DFT results

We ran HSE06 on Zn₂SeS (space group P3m1) and found that its theoretical band gap is 2.71 eV.

We ran the study of a defect (r2SCAN+rVV10, against HSE06's band edges) on an As-on-Se substitution in Mo₃WSe₈ (space group P6̄m2) and found that its defect's formation energy in mid-gap, under the growth that favours it is 0.32 eV.

We ran HSE06 on K₂Te₂O₅ (space group C2/c) and found that its theoretical least direct gap is 3.76 eV and its theoretical band gap with spin-orbit coupling is 3.58 eV.

We ran HSE06 on BePt₇S₈O₃₂ (space group P1̄) and found that its formation energy is -1.05 eV per atom.

When Sr16Al24PO48Se3 (space group F-43m) is calculated with r2SCAN, the density is 3.16 g/cm³, the energy above competing phases is 17 meV/atom, the cohesive energy is 6.05 eV/atom and the states at Fermi level is 0.17 per eV per atom.

When VHfO₄ (010) (space group C2/m) is calculated with r2SCAN, the adsorption energy of whole H2O in the try's functional is -1.11 eV.

We ran r2SCAN on NiTe₇Se₈O₃₂ (space group P1) and found that its formation energy is -0.87 eV per atom.

We ran r2SCAN on Ti₃₂C₂₄N₈F (space group Cm) (treated as non-magnetic) and found that its volume is 9.9 Å³ per atom.